Task: estimate the PBEsol (partly with r2SCAN force constants) + T-matrix and Boltzmann transport result for substitutional chromium on the carbon site (Cr_C) in 4H-SiC (polytype 4H, cubic-like (k) C position, uncharged defect, 2 unpaired e⁻, Cr displaced on relaxation to an interstitial-like position next to the vacated site, directional mean) (remark: the same calculation in r2SCAN missed its lab check; leaves out scattering by the defect's spin or reorientation; rough, as it's largely extrapolated to long waves; from a small supercell, whose images affect the defect strongly).
Answer: κ_L at room temperature with 1 × 10²¹ defects/cm³ 58.5 W/(m·K)